YCuZrS4 [Imma] | DFT (r2SCAN) | stiffness coefficient c44: 39.8 GPa | stiffness coefficient c55: 42.4 GPa | stiffness coefficient c66: 27.6 GPa
La5Bi3Br [P6_3/mcm] | r2SCAN+rVV10 | stiffness coefficient c11: 114 GPa | stiffness coefficient c12: 42.9 GPa | stiffness coefficient c13: 29.4 GPa | stiffness coefficient c33: 96.6 GPa | stiffness coefficient c44: 31.8 GPa
Zn(N3)2 [C2] | DFT (r2SCAN) | stiffness coefficient c44: 6.5 GPa | stiffness coefficient c55: 3.7 GPa | stiffness coefficient c66: 14.2 GPa | stiffness coefficient c15: -4.1 GPa | stiffness coefficient c25: 2.4 GPa | stiffness coefficient c35: 4.4 GPa
V3W2Mo3 [Immm] | DFT (r2SCAN) | stiffness coefficient c11: 443 GPa | stiffness coefficient c12: 169 GPa | stiffness coefficient c13: 161 GPa | stiffness coefficient c22: 381 GPa | stiffness coefficient c23: 224 GPa | stiffness coefficient c33: 381 GPa
Y6Rh5Cu [Cmmm] | DFT (r2SCAN) | stiffness coefficient c44: 37.0 GPa | stiffness coefficient c55: 37.2 GPa | stiffness coefficient c66: 30.1 GPa
beta-Li2SO4 [P2_1/c] | DFT (r2SCAN) | stiffness coefficient c11: 70.7 GPa | stiffness coefficient c12: 35.2 GPa | stiffness coefficient c13: 21.4 GPa | stiffness coefficient c22: 78.7 GPa | stiffness coefficient c23: 27.4 GPa | stiffness coefficient c33: 55.9 GPa
CoPt6Zn [P4/mmm] | DFT (r2SCAN) | stiffness coefficient c11: 323 GPa | stiffness coefficient c12: 202 GPa | stiffness coefficient c13: 200 GPa | stiffness coefficient c33: 320 GPa | stiffness coefficient c44: 99.6 GPa | stiffness coefficient c66: 104 GPa
Mn2WSe4 [P1] | DFT (r2SCAN) | stiffness coefficient c24: -0.5 GPa | stiffness coefficient c25: 1.2 GPa | stiffness coefficient c26: -2.4 GPa | stiffness coefficient c34: -5.0 GPa | stiffness coefficient c35: 0.3 GPa | stiffness coefficient c36: 1.7 GPa
Zr3Au2Ga4 [C2/m] | DFT (r2SCAN) | stiffness coefficient c46: -0.7 GPa
Ca2MnNbO6 [P2_1/c] | r2SCAN+U | stiffness coefficient c46: -21.5 GPa
Ba3Pt2Sn4 [C2/m] | DFT (r2SCAN) | stiffness coefficient c46: -2.3 GPa
Sr2MgAu3Al4 [P-4m2] | DFT (r2SCAN) | stiffness coefficient c11: 113 GPa | stiffness coefficient c12: 38.3 GPa | stiffness coefficient c13: 60.6 GPa | stiffness coefficient c33: 107 GPa | stiffness coefficient c44: 37.5 GPa | stiffness coefficient c66: 27.4 GPa
Y2Zn3Ga2 [C2/m] | DFT (r2SCAN) | stiffness coefficient c46: -9.3 GPa
ZrIr5 [Cmmm] | DFT (r2SCAN) | stiffness coefficient c11: 497 GPa | stiffness coefficient c12: 222 GPa | stiffness coefficient c13: 220 GPa | stiffness coefficient c22: 478 GPa | stiffness coefficient c23: 213 GPa | stiffness coefficient c33: 500 GPa
CsCl-type LiTl | DFT (r2SCAN) | stiffness coefficient c11: 44.7 GPa | stiffness coefficient c12: 25.9 GPa | stiffness coefficient c44: 26.8 GPa
Ca2FeRhO6 [P-1] | r2SCAN+U | stiffness coefficient c11: 239 GPa | stiffness coefficient c12: 135 GPa | stiffness coefficient c13: 135 GPa | stiffness coefficient c22: 285 GPa | stiffness coefficient c23: 132 GPa | stiffness coefficient c33: 234 GPa
Pd2PtSn4 [C2/m] | DFT (r2SCAN) | stiffness coefficient c46: 24.4 GPa
Mg4MnAu5 [P4/mmm] | DFT (r2SCAN) | stiffness coefficient c11: 119 GPa | stiffness coefficient c12: 86.2 GPa | stiffness coefficient c13: 86.8 GPa | stiffness coefficient c33: 117 GPa | stiffness coefficient c44: 58.9 GPa | stiffness coefficient c66: 59.4 GPa
BaAsS2 [P2_1/c] | r2SCAN+rVV10 | stiffness coefficient c11: 74.1 GPa | stiffness coefficient c12: 28.7 GPa | stiffness coefficient c13: 24.7 GPa | stiffness coefficient c22: 49.9 GPa | stiffness coefficient c23: 21.2 GPa | stiffness coefficient c33: 43.6 GPa
brownmillerite Ca2Fe2O5 | r2SCAN+U | stiffness coefficient c11: 211 GPa | stiffness coefficient c12: 94.2 GPa | stiffness coefficient c13: 96.2 GPa | stiffness coefficient c22: 206 GPa | stiffness coefficient c23: 108 GPa | stiffness coefficient c33: 227 GPa
TiAgZnIn [P4mm] | DFT (r2SCAN) | stiffness coefficient c11: 167 GPa | stiffness coefficient c12: 63.0 GPa | stiffness coefficient c13: 78.2 GPa | stiffness coefficient c33: 137 GPa | stiffness coefficient c44: 54.0 GPa | stiffness coefficient c66: 43.4 GPa
Fe3PdP8 [P2/m] | DFT (r2SCAN) | stiffness coefficient c46: -4.5 GPa
La6C2NS3 [C2/m] | DFT (r2SCAN) | stiffness coefficient c11: 155 GPa | stiffness coefficient c12: 62.0 GPa | stiffness coefficient c13: 63.7 GPa | stiffness coefficient c22: 155 GPa | stiffness coefficient c23: 64.1 GPa | stiffness coefficient c33: 161 GPa
antifluorite Be2B [Fm-3m] | DFT (r2SCAN) | stiffness coefficient c11: 274 GPa | stiffness coefficient c12: 85.0 GPa | stiffness coefficient c44: 143 GPa